product adduct in the gas-phase ligand-exchange reaction of MoO2Cl2 with Ga(CH3)3 to give MoO2(CH3)Cl and Ga(CH3)2Cl, S = 0 / PBE0-D3(BJ)//ωB97X-D3(BJ) (remark: not checked against measurements) / H − H(separated reactants) at 298 K: -96.8 kJ mol⁻¹
alpha-aluminum oxide (R-3c, no. 167), Pb incorporated on the Al sublattice, charge 0, spin 1/2, about C3 symmetry, nucleus: O with 4 Al at 1.81 to 2.01 Å, 4.21 Å from the atom with the most spin, mean of 3 alike / r2SCAN on HSE06 geometries (remark: in a test radical the isotropic part was over 25% off the all-electron value) / Fermi contact hyperfine coupling a_iso of ¹⁷O: -6.98 MHz / anisotropic part b of the ¹⁷O hyperfine interaction (A∥ = a_iso + 2b): -1.63 MHz
(010)-oriented β-Ga2O3 with a hydroxylated surface (terminal OH: 5.8 × 10¹⁴ cm⁻², bridging OH: 5.8 × 10¹⁴ cm⁻²), O atom (in CHO2; bonded to C, and to Ga of the surface; one of 2 alike) of the adsorbed product of the step OH* + HCOOH → O2CH* + H2O, adsorbed at a surface density of 0.73 × 10¹⁴ per cm² / r2SCAN+rVV10 (remark: the product may have lower forms) / O-C bond distance: 1.25 Å / interatomic distance of the O-Ga bond (adsorbate to substrate): 2.12 Å / height z (z = 0 at the top heavy atom of the adsorbate-free surface): 0.1 Å
solid Ba(diglyme)2(C2H12B2N)2 (C2H12B2N has SMILES [BH3-][N+]([BH3-])(C)C), molecular crystal, space group P21/c, 4 formula units per primitive cell / PBE0-D4//rev-vdW-DF2 (remark: the same calculation in rev-vdW-DF2 missed its lab check on differences between like compounds) / static sublimation energy without vibrational contributions: 149.8 kJ mol⁻¹ / approximate solid-to-gas enthalpy change at 298 K (static energy change − 2RT): 144.8 kJ mol⁻¹ / change in D4 dispersion energy on sublimation (static, gas minus crystal): 141.7 kJ mol⁻¹
α-cristobalite SiO2(101) with a single-silanol density of 4.9 nm⁻², band of the bend of NH bonded to Hf and N (mixed with the rock of CH3 bonded to N; the higher in wavenumber of 2 such; one mode per cell) at the reacting site after the step O-HfCl3* + Me2NNH2 → O-HfCl2(NHNMe2)* + HCl (earlier: HfCl4 binds at O-H and loses Cl as HCl), slab model with a cell area of 1.6 nm² / r2SCAN+rVV10 (remark: such values missed their lab check in r2SCAN+rVV10; the product may have lower forms) / harmonic frequency: 1288 cm^-1
amorphous InGaO_x (In/Ga = 1/2), O atom (bonded to 3 Ga at 1.87 to 1.93 Å), defect-free, melt-quenched sample 3 / DFT-r2SCAN (remark: such values missed their lab check; a learned potential made the glass) / C_Q(¹⁷O): 5.64 MHz / EFG asymmetry parameter η: 0.42
monoclinic ZrO2 (P21/c), Hf on Zr's site next to Si on Zr's site, charge 0 / DFT-r2SCAN / Bader charge on a single O atom at 4.2 Å from the defect centre: -1.30 e / Bader charge on a single Zr atom at 4.4 Å from the defect centre: 2.64 e / Bader charge on a single Zr atom at 4.6 Å from the defect centre: 2.67 e
beryllia (BeO) (P6_3mc, no. 186), wurtzite, uniaxial tension along [10-10], all other stress components relaxed / DFT-r2SCAN / true stress σ at a tensile strain of 1%: 4.07 GPa / true stress σ at a tensile strain of 2.5%: 9.94 GPa / true stress σ at a tensile strain of 5%: 19.0 GPa / true stress σ at a tensile strain of 7.5%: 26.9 GPa / true stress σ at a tensile strain of 10%: 33.5 GPa / true stress σ at a tensile strain of 12.5%: 37.7 GPa
CoSi2 (Fm-3m), randomly placed Cu atoms on Co sites, 2.9 per 100 lattice sites, or 9% of the Co sites / DFT-PBEsol / electronic density of states at the Fermi energy, N(E_F): 0.28 states/(eV atom)
hydroxyl-terminated monoclinic HfO2(-111) with 2.3 terminal and 2.3 bridged OH per nm², band of the torsion of OH bonded to Hf (mixed with the motion of the slab's own bonds; one mode per cell) at the reacting site before the step O-H* + MoOCl4 → O-MoOCl3* + HCl, slab model with a cell area of 1.3 nm² / DFT-PBEsol (remark: not checked against measurements; other bonds also changed, which the equation doesn't show; less sure, as it couples to atoms that were held) / per-cell infrared absorption intensity for light polarized normal to the surface: 29 km/mol
Zr-site co-substituted BaZrO3 perovskite (1 Al + 1 Nb, 8-f.u. cell), lowest arrangement found, stress-free, space group Pm-3m, pseudocubic axes a ≤ b ≤ c / DFT-PBEsol (remark: not checked against measurements; its symmetry isn't settled) / lattice parameter a: 4.133 Å / b-axis length: 4.133 Å / cell length c: 4.133 Å / V_f.u.: 70.60 Å3 / average inter-octahedral bond angle at the shared anions: 180.0 °
gas-phase protolytic ligand exchange between Al(CH3)2Cl and (CH3)2NNH2 forming Al(CH3N(CH3)NH)(CH3)Cl and CH4 / transition-state theory with Eckart tunneling on PBE0-D3(BJ)//ωB97X-D3(BJ) (remark: the same calculation in ωB97M-V missed its lab check on rates) / log10(k_∞/cm³ molecule⁻¹ s⁻¹) at 100 °C: -15.8 / log10(k_∞/cm³ molecule⁻¹ s⁻¹) at 200 °C: -15.8 / log10(k_∞/cm³ molecule⁻¹ s⁻¹) at 300 °C: -15.7 / log10(k_∞/cm³ molecule⁻¹ s⁻¹) at 400 °C: -15.6
adsorbed Ti(CH2)Cl3 splitting into adsorbed TiCl3 and CH2 on the C54-TiSi2(131) slab (Si/Ti-terminated, axes a < b < c) / harmonic transition-state theory on optB88-vdW//rev-vdW-DF2 (remark: the same calculation in rev-vdW-DF2 missed its lab check on barriers) / log10(k_f/s⁻¹) at 200 °C: 6.9 / log10(k_f/s⁻¹) at 300 °C: 7.9 / log10(k_f/s⁻¹) at 400 °C: 8.6 / log10 of the reverse reaction rate per site in s⁻¹ at unit coverages and 300 °C: 1.8
TaF5 adsorbate on the Si termination of TaSi2(10-12) with an existing N(CH3)2 adlayer (3.9 N(CH3)2 nm⁻²), periodic surface cell of 1.53 square nanometres / r2SCAN+rVV10//rev-vdW-DF2 (remark: the same calculation in rev-vdW-DF2 missed its lab check on clean surfaces; it binds differently on the clean surface) / E_ads − E_ads(clean surface), positive if weaker: 0.49 eV
CF2C(O)O(ads) → CF2(ads) + CO2(ads) on Rh(100) / rev-vdW-DF2 (remark: not checked against measurements) / reaction energy for separately adsorbed reactants and products: -0.34 eV
Pd at the Σ19 (116) symmetric tilt grain boundary about [1-10] in bcc Mo, area per solute atom of 0.61 nm² / RPBE (remark: only its sign in r2SCAN was checked against measurements) / solute-induced change in the work of separation per solute atom in the Rice-Wang model, lowest-energy site on either fracture surface (negative = embrittling): -0.85 eV
antimony(III) telluride (Sb2Te3), recoiling Sb atom, tetradymite, 6 Te neighbours, 140 atoms, 0 K, r2SCAN+rVV10 lattice, kick direction [-1 0.39 0.61 0.14], 19° off the nearest bond, impact parameter 1.0 Å at the Te atom 2.8 Å downstream, one simulation after a 20.6 eV kick / RPBE on r2SCAN geometries (remark: not checked against measurements) / E_stored (relaxed defect configuration): 0.90 eV
a shorted capacitor of polar (Pca21) HfO2 (001) between Mo(110) electrodes, 8 cation planes thick, bcc Mo strained to fit the film, abrupt single-domain model, polarization counted from cubic fluorite, with 1/2 H added for each outermost cation at its top interface, at the top electrode / TASK on r2SCAN+rVV10 geometries (remark: the same calculation in r2SCAN+rVV10 missed its lab check; includes any change in the interface's bonding) / switching-induced shift of the electron injection barrier (P away from minus toward the electrode): -0.46 eV
hafnium orthosilicate (HfSiO4) (I4_1/amd, no. 141), La incorporated on the Hf sublattice, charge 0, spin 1/2, about C1 symmetry, nucleus: O with 1 Si at 1.59 Å, 1 Hf at 2.11 Å and 1 La at 2.45 Å, 2.41 Å from the atom with the most spin / DD-PBE0 on HSE06 geometries (remark: the defect's images may have set the spin's place) / Fermi contact hyperfine coupling a_iso of ¹⁷O: -5.35 MHz / anisotropic part b of the ¹⁷O hyperfine interaction (A∥ = a_iso + 2b): -15.5 MHz / e²qQ/h for ¹⁷O: 3.56 MHz / Voronoi spin population of the atom: 0.085 electrons
amorphous InZnO_x (In/Zn = 1/1), In atom (neighbours O at 2.12, 2.43 and 2.45 Å; H at 1.76 Å; nearest metal Zn at 3.09 Å; 1.69 Å from the defect) with the most spin in its sphere at an O vacancy with one H 2.7 Å away (charge 0; as H on metal; the missing O was bonded to 2 In and 1 Zn; the metals nearest to the vacant site are In at 1.7 Å, Zn at 2.1 Å, In at 2.2 Å, In at 3.1 Å and Zn at 3.7 Å) / LAK on r2SCAN geometries (remark: not checked against measurements; a learned potential made the glass; the isotropic part lacks core polarization; this form is never the stable one in HSE06) / ¹¹⁵In isotropic hyperfine coupling constant: 2416 MHz / smallest-magnitude principal value of the ¹¹⁵In hyperfine tensor: 2281 MHz / ¹¹⁵In HFCC (intermediate-magnitude principal component): 2288 MHz / ¹¹⁵In hyperfine coupling tensor principal component (largest in magnitude): 2679 MHz
β-Si3N4(0001) surface with 6.0 NH2 groups and 6.0 NH groups per nm², etch step (*N)Si(OH)3 + H2O(g) + H2O(g) → *NH + H2O(g) + Si(OH)4(g) (H2O breaking the last Si-N back bond, with a second H2O as the proton's relay; once the site has reacted with 2 H2O), lateral cell size: 1.50 nm² / transition-state theory on HSE06-D3(BJ)//r2SCAN+rVV10 with a CCSD(T) cluster correction (remark: r2SCAN+rVV10 missed its lab check on barriers) / log base 10 of the per-second reaction rate constant of the adsorbed species at 25 °C: -20.2 / log base 10 of the per-second reaction rate constant of the adsorbed species at 250 °C: -6.1 / log base 10 of the per-second reaction rate constant of the adsorbed species at 600 °C: 1.5
niobium impurity at the (11-21)[1-100] symmetric tilt boundary in hexagonal close-packed ruthenium, area per solute atom of 0.84 nm² / RPBE (remark: only its sign in r2SCAN was checked against measurements) / Rice-Wang embrittlement energy per solute atom, signed negative for embrittlers and positive for cohesion enhancers, solute not redistributed after cleavage: -0.21 eV
α-In2Se3-structured In2S3 bilayer, face to face through the fourfold sides, AcBbA BcCaB → AcBbA CaAbC sliding, +4% in-plane biaxial strain, sites labeled bottom to top, uppercase for anions and lowercase for cations / HSE06-D3(BJ) on r2SCAN+rVV10 geometries (remark: not checked against measurements) / change in the electrostatic potential jump, upper minus lower vacuum: -146.5 mV / half the magnitude of the change in 2D out-of-plane polarization on switching: 0.649 pC/m
diamond (carbon), substitutional Au impurity, spin magnetic moments of 2 and 1 μB in charge states -1 and -2, respectively / DFT-HSE06 (remark: such barriers missed their lab check, and real ones can be far lower) / Marcus electron-capture barrier, q = -1: 0.52 eV